First-principles data

GaAl$_3$P$_2$Bi$_2$ (R3m), +1.5% biaxial strain parallel to (0001) by DFT (PBEsol) => strain-induced change in total energy 4.228 meV/atom, average of the two in-plane principal stresses (tension taken as positive) 1.717 GPa
NaIrTe2 (P63/mmc), +0.75% biaxial strain in the (0001) plane by PET-OMat-S (machine-learned potential) => strain-induced change in total energy 1.111 meV/atom, average of the two in-plane principal stresses (tension taken as positive) 0.918 GPa
Ga$_2$AlPAs$_2$ (P3m1), ε$_{biax}$ = +1.5% in the (0001) plane, all other strains zero by GFN1-xTB (tight binding) => strain-induced change in total energy 4.691 meV/atom, average of the two in-plane principal stresses (tension taken as positive) 2.115 GPa
Cu$_2$HgSiSe$_4$ (I$\bar{4}$2m), -3% biaxial strain parallel to (001) by r2SCAN meta-GGA => strain-induced change in total energy 9.685 meV/atom, average of the two in-plane principal stresses (tension taken as positive) -2.359 GPa
RbIn$_2$TlSe$_4$ (P$\bar{6}$m2), +2% biaxial strain parallel to (10$\bar{1}$0) by DFT (PBEsol) => strain-induced change in total energy 4.653 meV/atom, average of the two in-plane principal stresses (tension taken as positive) 1.342 GPa
Bi$_3$S$_3$O$_2$ (I4/mmm), +0.8% biaxial strain parallel to (001) by rVV10 => strain-induced change in total energy 1.477 meV/atom, average of the two in-plane principal stresses (tension taken as positive) 1.358 GPa
wurtzite zinc oxide (P6$_3$mc), -1% uniaxial deformation along [11$\bar{2}$0] by PET-OMat-S (machine-learned potential) => strain-induced change in total energy 0.426 meV/atom, uniaxial stress σ (positive in tension) -1.161 GPa
LaGaSe$_2$ (P2$_1$), +2% biaxial strain parallel to (001) by DFT-LDA => strain-induced change in total energy 7.266 meV/atom, average of the two in-plane principal stresses (tension taken as positive) 2.485 GPa
bismuth dioxide (C2/c), under uniaxial strain of +3% in the [001] direction, other dimensions fixed by PET-MAD-S 1.6 (machine-learned potential) => strain-induced change in total energy 6.756 meV/atom, uniaxial stress σ (positive in tension) 4.983 GPa
La$_2$Ag$_4$ZnIn$_3$ (Amm2), [100]–[010] shear strain: +4.5% by r2SCAN meta-GGA => strain-induced change in total energy 4.681 meV/atom, stress in shear 1.340 GPa
Al2SnSe (I-42d), +3% biaxial strain in the (110) plane by TM => strain-induced change in total energy 14.10 meV/atom, average of the two in-plane principal stresses (tension taken as positive) 2.965 GPa
TiSi$_3$C$_4$ (Amm2), under uniaxial strain of +2.25% in the [010] direction, other dimensions fixed by GFN1-xTB (tight binding) => strain-induced change in total energy 5.641 meV/atom, uniaxial stress σ (positive in tension) 7.001 GPa
Ag$_2$ZnGeTe$_4$ (I$\bar{4}$), [100]–[001] shear strain: +3.6% by DFT (PBEsol) => strain-induced change in total energy 2.795 meV/atom, stress in shear 0.843 GPa
K$_2$CaCl$_4$ (C2/m), +2% biaxial strain parallel to (010) by DFT-LDA => strain-induced change in total energy 2.353 meV/atom, average of the two in-plane principal stresses (tension taken as positive) 0.810 GPa
In$_2$AlBAs$_4$ (Amm2), ε$_{biax}$ = +2.25% in the (001) plane, all other strains zero by r2SCAN meta-GGA => strain-induced change in total energy 10.94 meV/atom, average of the two in-plane principal stresses (tension taken as positive) 3.223 GPa
Pb$_3$SnSTe$_3$ (R3m), under uniaxial strain of +2% in the [0001] direction, other dimensions fixed by AM05 => strain-induced change in total energy 2.382 meV/atom, uniaxial stress σ (positive in tension) 1.142 GPa
zeta′-Au$_5$Sn, +1.5% uniaxial deformation along [0001] by DFT (PBEsol) (remark: doubtful: the k-mesh, or the interpolation on it, may be too coarse) => strain-induced change in total energy 1.547 meV/atom, uniaxial stress σ (positive in tension) 1.918 GPa
Zn$_5$SSe$_4$ (R3m), ε$_{biax}$ = +2.4% in the (11$\bar{2}$0) plane, all other strains zero by r2SCAN meta-GGA => strain-induced change in total energy 12.06 meV/atom, average of the two in-plane principal stresses (tension taken as positive) 3.460 GPa
ZnSeF (C2), ε$_{biax}$ = +2.4% in the (001) plane, all other strains zero by r2SCAN meta-GGA => strain-induced change in total energy 4.684 meV/atom, average of the two in-plane principal stresses (tension taken as positive) 1.424 GPa
Ta4FeCo (I422), +3% shear strain between [110] and [001] by EAM (force field) => strain-induced change in total energy 2.331 meV/atom, stress in shear 1.634 GPa
strontium orthovanadate (R$\bar{3}$m), +3% biaxial strain parallel to (10$\bar{1}$0) by DFT (PBEsol) => strain-induced change in total energy 11.91 meV/atom, average of the two in-plane principal stresses (tension taken as positive) 4.225 GPa
ScGaAl$_2$N$_4$ (P$\bar{4}$2m), ε$_{biax}$ = +1.5% in the (001) plane, all other strains zero by DFT (PBEsol) => strain-induced change in total energy 5.905 meV/atom, average of the two in-plane principal stresses (tension taken as positive) 5.461 GPa
V$_3$B$_4$ (Immm), -1% uniaxial deformation along [100] by PET-OMat-S (machine-learned potential) => strain-induced change in total energy 1.517 meV/atom, uniaxial stress σ (positive in tension) -5.694 GPa
BeCdSn$_2$SbAs$_3$ (Cm), -3.6% biaxial strain parallel to (001) by r2SCAN+D3(BJ) => strain-induced change in total energy 20.22 meV/atom, average of the two in-plane principal stresses (tension taken as positive) -3.607 GPa